Calculated properties

DFT-PBEsol gives the (100) facet of TlSe-type KInS2 (I4/mcm) (film thickness 15.4 Å) an ionization potential of 6.07 eV.
HSE03 gives a two-dimensional crystal of SiAsS (P-1) (4L) (remark: doubtful: the cell may not be fully relaxed) an ionization potential of 5.57 eV.
SCAN predicts that the (110) facet of antimony thiophosphate (C2221) (film thickness 5.4 Å) has an ionization potential of 6.19 eV.
DFT-HSE06 predicts that the (010) facet of gallium orthoniobate (Pnc2) (film thickness 9.3 Å) has an ionization potential of 9.90 eV.